Calculations on CH4 adsorbed on α-cristobalite SiO2(101) with 4.9 F per nm² (undissociated, 0.61 molecules/nm²) with r2SCAN+rVV10 yield a substrate deformation energy E_def,sub of 0.00 eV, an E_def(adsorbate) of 0.00 eV, an interaction term of the adsorption energy, with adsorbate and surface in their deformed geometries of -0.16 eV, an E_ads,nl (nonlocal dispersion part of the adsorption energy) of -0.10 eV, an adsorption ΔZPE of 0.03 eV and a highest harmonic wavenumber of the adsorbate of 3151 cm⁻¹.
With r2SCAN+rVV10, we obtain for SiHCl3 adsorbed on Mo(110)-(2×1)-O with 0.5 ML O in threefold hollows (undissociated, 0.89 molecules/nm²) (remark: at best metastable, as a reacted form is lower in r2SCAN+rVV10) a substrate deformation energy E_def,sub of 0.01 eV, an E_def(adsorbate) of 0.01 eV, an interaction term of the adsorption energy, with adsorbate and surface in their deformed geometries of -0.58 eV, an E_ads,nl (nonlocal dispersion part of the adsorption energy) of -0.39 eV, an adsorption ΔZPE of 0.01 eV and a highest harmonic wavenumber of the adsorbate of 2332 cm⁻¹.
Calculations on HfCp(NMe2)3 adsorbed on Si(100)-(2×1), with one F on each dimer atom (undissociated, 0.85 molecules/nm²) with r2SCAN+rVV10 (remark: partly dissociated, with a bond stretched by over 18%; at best metastable, as a reacted form is lower in r2SCAN+rVV10) yield a substrate deformation energy E_def,sub of 2.37 eV, an E_def(adsorbate) of 1.73 eV, an interaction term of the adsorption energy, with adsorbate and surface in their deformed geometries of -5.32 eV and an E_ads,nl (nonlocal dispersion part of the adsorption energy) of -0.85 eV.
With r2SCAN+rVV10, we obtain for Si(OEt)4 adsorbed on 4H-SiC(0001), with one H on each top Si atom (undissociated, 0.64 molecules/nm²) a substrate deformation energy E_def,sub of 0.00 eV, an E_def(adsorbate) of 0.02 eV, an interaction term of the adsorption energy, with adsorbate and surface in their deformed geometries of -0.56 eV and an E_ads,nl (nonlocal dispersion part of the adsorption energy) of -0.46 eV.
With r2SCAN+rVV10, we obtain for HfCl4 adsorbed on the clean Cu(110) surface (undissociated, 0.93 molecules/nm²) a substrate deformation energy E_def,sub of 0.11 eV, an E_def(adsorbate) of 2.95 eV, an interaction term of the adsorption energy, with adsorbate and surface in their deformed geometries of -5.63 eV, an E_ads,nl (nonlocal dispersion part of the adsorption energy) of -0.73 eV, an adsorption ΔZPE of 0.02 eV and a highest harmonic wavenumber of the adsorbate of 296 cm⁻¹.
With r2SCAN+rVV10, we obtain for OH on free-standing single-layer h-BN (undissociated, 0.74 molecules/nm²) a substrate deformation energy E_def,sub of 1.24 eV, an E_def(adsorbate) of 0.00 eV, an interaction term of the adsorption energy, with adsorbate and surface in their deformed geometries of -1.77 eV, an E_ads,nl (nonlocal dispersion part of the adsorption energy) of -0.09 eV, an adsorption ΔZPE of 0.15 eV and a highest harmonic wavenumber of the adsorbate of 3768 cm⁻¹.
Calculations on TiCl4 adsorbed on AlN(10-10) with one NH2 on each top Al and one H on each top N (undissociated, 1.08 molecules/nm²) with r2SCAN+rVV10 yield a substrate deformation energy E_def,sub of 1.17 eV, an E_def(adsorbate) of 1.31 eV, an interaction term of the adsorption energy, with adsorbate and surface in their deformed geometries of -4.19 eV, an E_ads,nl (nonlocal dispersion part of the adsorption energy) of -0.49 eV, an adsorption ΔZPE of 0.02 eV and a highest harmonic wavenumber of the adsorbate of 412 cm⁻¹.
With r2SCAN+rVV10, we obtain for HfI4/a-Al2O3 with 7.2 surface OH groups per nm² (undissociated, 0.90 molecules/nm²) (remark: one small patch, and a learned potential made the glass; the surface is metastable, as it has a lower form; a bond of the surface opens) a substrate deformation energy E_def,sub of 1.73 eV, an E_def(adsorbate) of 2.85 eV, an interaction term of the adsorption energy, with adsorbate and surface in their deformed geometries of -6.93 eV, an E_ads,nl (nonlocal dispersion part of the adsorption energy) of -0.77 eV, an adsorption ΔZPE of 0.02 eV and a highest harmonic wavenumber of the adsorbate of 165 cm⁻¹.
Calculations on NO/c-TaN(100), clean surface, distorted (undissociated, 0.65 molecules/nm²) with r2SCAN+rVV10 (remark: the program warned about an electronic state; the thin slab distorts; the surface is metastable, as it has a lower form; a bond of the surface opens) yield a substrate deformation energy E_def,sub of 2.00 eV, an E_def(adsorbate) of 1.51 eV, an interaction term of the adsorption energy, with adsorbate and surface in their deformed geometries of -6.98 eV, an E_ads,nl (nonlocal dispersion part of the adsorption energy) of -0.07 eV, an adsorption ΔZPE of 0.07 eV and a highest harmonic wavenumber of the adsorbate of 1059 cm⁻¹.
With r2SCAN+rVV10, we obtain for pyridine adsorbed on bare monoclinic HfO2(001) (coverage 0.95 per nm², intact) (remark: the surface is metastable, as it has a lower form; a bond of the surface opens) a substrate deformation energy E_def,sub of 0.37 eV, an E_def(adsorbate) of 0.03 eV, an interaction term of the adsorption energy, with adsorbate and surface in their deformed geometries of -2.57 eV and an E_ads,nl (nonlocal dispersion part of the adsorption energy) of -0.39 eV.
With r2SCAN+rVV10, we obtain for MoOCl4 adsorbed on bare C54-TiSi2(001) (coverage 0.64 per nm², intact) (remark: partly dissociated, with a bond stretched by over 18%; the thin slab distorts; the surface is metastable, as it has a lower form; at best metastable, as a reacted form is lower in r2SCAN+rVV10) a substrate deformation energy E_def,sub of 0.76 eV, an E_def(adsorbate) of 5.35 eV, an interaction term of the adsorption energy, with adsorbate and surface in their deformed geometries of -12.99 eV, an E_ads,nl (nonlocal dispersion part of the adsorption energy) of -0.63 eV, an adsorption ΔZPE of 0.00 eV and a highest harmonic wavenumber of the adsorbate of 707 cm⁻¹.
With r2SCAN+rVV10, we obtain for 1,2,4-triazole adsorbed on bare TiN(100) (undissociated, 0.86 molecules/nm²) a substrate deformation energy E_def,sub of 0.09 eV, an E_def(adsorbate) of 0.04 eV, an interaction term of the adsorption energy, with adsorbate and surface in their deformed geometries of -1.27 eV and an E_ads,nl (nonlocal dispersion part of the adsorption energy) of -0.29 eV.
Calculations on atomic Cl adsorbed on fluorinated anatase TiO2(001), with 4.7 terminal F per nm² (coverage 0.78 per nm²) with r2SCAN+rVV10 (remark: distant slab atoms move, so it may depend on the cell's size; the real surface's reconstruction is left out) yield a substrate deformation energy E_def,sub of 0.84 eV, an interaction term of the adsorption energy, with adsorbate and surface in their deformed geometries of -1.56 eV, an E_ads,nl (nonlocal dispersion part of the adsorption energy) of -0.19 eV, an adsorption ΔZPE of 0.03 eV and a highest harmonic wavenumber of the adsorbate of 386 cm⁻¹.
With r2SCAN+rVV10, we obtain for CpH adsorbed on bare Ru(0001) (undissociated, 0.99 molecules/nm²) a substrate deformation energy E_def,sub of 0.25 eV, an E_def(adsorbate) of 1.25 eV, an interaction term of the adsorption energy, with adsorbate and surface in their deformed geometries of -4.19 eV and an E_ads,nl (nonlocal dispersion part of the adsorption energy) of -0.62 eV.
Calculations on Mo(NtBu)2(NMe2)2 adsorbed on W(110), with half a layer of O in threefold hollows (2×1) (coverage 0.59 per nm², intact) with r2SCAN+rVV10 yield a substrate deformation energy E_def,sub of 0.62 eV, an E_def(adsorbate) of 1.72 eV, an interaction term of the adsorption energy, with adsorbate and surface in their deformed geometries of -4.64 eV and an E_ads,nl (nonlocal dispersion part of the adsorption energy) of -1.44 eV.
With r2SCAN+rVV10, we obtain for SiMe3(NHSiMe3) adsorbed on bare RuO2(110) (coverage 0.85 per nm², intact) (remark: the slab's magnetism is unchecked; the slab's magnetism is probably much exaggerated) a substrate deformation energy E_def,sub of 0.24 eV, an E_def(adsorbate) of 0.74 eV, an interaction term of the adsorption energy, with adsorbate and surface in their deformed geometries of -3.33 eV and an E_ads,nl (nonlocal dispersion part of the adsorption energy) of -0.93 eV.
Calculations on O2 adsorbed on Cl-terminated Ge(100)-(2×1) with one Cl per dimer atom (undissociated, 0.78 molecules/nm²) with r2SCAN+rVV10 (remark: distant slab atoms move, so it may depend on the cell's size; at best metastable, as a reacted form is lower in r2SCAN+rVV10; a bond of the surface opens) yield a substrate deformation energy E_def,sub of 1.47 eV, an E_def(adsorbate) of 2.17 eV, an interaction term of the adsorption energy, with adsorbate and surface in their deformed geometries of -3.96 eV, an E_ads,nl (nonlocal dispersion part of the adsorption energy) of -0.23 eV, an adsorption ΔZPE of 0.04 eV and a highest harmonic wavenumber of the adsorbate of 850 cm⁻¹.
Calculations on H2O adsorbed on fluorinated β-Ga2O3(010) with 2.9 terminal and 8.7 bridging F per nm² (undissociated, 0.73 molecules/nm²) with r2SCAN+rVV10 (remark: the surface is metastable, as it has a lower form) yield a substrate deformation energy E_def,sub of 0.41 eV, an E_def(adsorbate) of 0.06 eV, an interaction term of the adsorption energy, with adsorbate and surface in their deformed geometries of -2.19 eV, an E_ads,nl (nonlocal dispersion part of the adsorption energy) of -0.12 eV, an adsorption ΔZPE of 0.13 eV and a highest harmonic wavenumber of the adsorbate of 3787 cm⁻¹.
With r2SCAN+rVV10, we obtain for atomic H adsorbed on bare β-Si3N4(0001) (areal density of adsorbates: 0.67 nm⁻²) (remark: the surface is metastable, as it has a lower form) a substrate deformation energy E_def,sub of 1.13 eV, an interaction term of the adsorption energy, with adsorbate and surface in their deformed geometries of -4.53 eV, an E_ads,nl (nonlocal dispersion part of the adsorption energy) of -0.03 eV, an adsorption ΔZPE of 0.31 eV and a highest harmonic wavenumber of the adsorbate of 3409 cm⁻¹.
With r2SCAN+rVV10, we obtain for SiH4 adsorbed on bare MgO(100) (coverage 0.71 per nm², intact) a substrate deformation energy E_def,sub of 0.00 eV, an E_def(adsorbate) of 0.02 eV, an interaction term of the adsorption energy, with adsorbate and surface in their deformed geometries of -0.36 eV, an E_ads,nl (nonlocal dispersion part of the adsorption energy) of -0.15 eV, an adsorption ΔZPE of 0.05 eV and a highest harmonic wavenumber of the adsorbate of 2233 cm⁻¹.
Calculations on Cr(CO)6 adsorbed on the clean NiAl(110) surface (undissociated, 1.08 molecules/nm²) with r2SCAN+rVV10 (remark: at best metastable, as a reacted form is lower in r2SCAN+rVV10) yield a substrate deformation energy E_def,sub of 0.50 eV, an E_def(adsorbate) of 2.86 eV, an interaction term of the adsorption energy, with adsorbate and surface in their deformed geometries of -3.88 eV and an E_ads,nl (nonlocal dispersion part of the adsorption energy) of -0.72 eV.
Calculations on MeOH adsorbed on a free monolayer of MoS2, with one top S in 16 missing (coverage 0.72 per nm², intact) with r2SCAN+rVV10 yield a substrate deformation energy E_def,sub of 0.00 eV, an E_def(adsorbate) of 0.00 eV, an interaction term of the adsorption energy, with adsorbate and surface in their deformed geometries of -0.32 eV, an E_ads,nl (nonlocal dispersion part of the adsorption energy) of -0.18 eV, an adsorption ΔZPE of 0.02 eV and a highest harmonic wavenumber of the adsorbate of 3763 cm⁻¹.
With r2SCAN+rVV10, we obtain for AlMe3 adsorbed on bare tetragonal SrTiO3(001), TiO2-ended (undissociated, 0.83 molecules/nm²) (remark: the real surface's reconstruction is left out; at best metastable, as a reacted form is lower in r2SCAN+rVV10) a substrate deformation energy E_def,sub of 0.67 eV, an E_def(adsorbate) of 1.36 eV, an interaction term of the adsorption energy, with adsorbate and surface in their deformed geometries of -4.49 eV and an E_ads,nl (nonlocal dispersion part of the adsorption energy) of -0.46 eV.
Calculations on (3-dimethylaminopropyl)dimethylindium adsorbed on hydroxylated wurtzite ZnO(0001), with 5.6 bridging OH per nm² (undissociated, 0.92 molecules/nm²) with r2SCAN+rVV10 (remark: partly dissociated, with a bond stretched by over 18%; the slab has an unscreened polarization field; a bond of the surface opens) yield a substrate deformation energy E_def,sub of 0.87 eV, an E_def(adsorbate) of 1.07 eV, an interaction term of the adsorption energy, with adsorbate and surface in their deformed geometries of -3.85 eV and an E_ads,nl (nonlocal dispersion part of the adsorption energy) of -0.73 eV.